Calculated properties

hexagonal B1 In3 N4 in P-6m2 was studied in r2SCAN, where its density ρ equals 6.327 g/cm^3, its mean nearest-neighbor separation equals 1.949 angstrom, its unit-cell parameter a equals 3.675 angstrom, its cell length c equals 9.228 angstrom and its first-shell ⟨d⟩ at the In site equals 2.191 angstrom. orthorhombic Ba1 O6 Pb4 Sr1 in Amm2 was studied in PBEsol, where its conduction-band effective mass equals 0.35 m_e. tetragonal Ba4 Li1 Mg3 in P4/mmm was studied in AM05, where its volume per atom equals 40 Å³ per atom. Within MACE-MPA-0 (machine-learned potential), orthorhombic Al5 Co3 Ge1 Ir3 in Cmm2 is found to have a B<sub>0</sub> of 226 GPa. Within PET-OMat-S (machine-learned potential), LaPdCuGa in R3m is found to have a heat of formation of -0.6 eV per atom. monoclinic Mo2 Pt1 S8 V1 in P2/m was studied in PBEsol+DMFT, where its largest local d moment surviving at long times in the paramagnet equals 1.072 μB, its highest instantaneous on-site magnetic moment of the d electrons equals 1.971 μB and its m*/m<sub>band</sub> equals 1.900. Within HSE06, monoclinic S3 Sn1 Sr2 in C2/c is found to have a unit-cell parameter a of 13.39 angstrom, a lattice parameter b of 6.022 angstrom, a cell length c of 8.455 angstrom, a density ρ of 4.005 g/cm^3, a mean nearest-neighbor separation of 2.862 angstrom and an interaxial angle β in the conventional cell of 108.4 °. Within vdW-DF-cx, orthorhombic Ba1 H5 Rh1 Sr1 in Imm2 (uniaxially strained by -2.4% along [100]) is found to have a directionally averaged hole effective mass (harmonic mean) of 1.458 m_e, a strain-induced change in total energy of 1.372 meV per atom and an axial stress under uniaxial loading (tensile positive) of -1.287 GPa.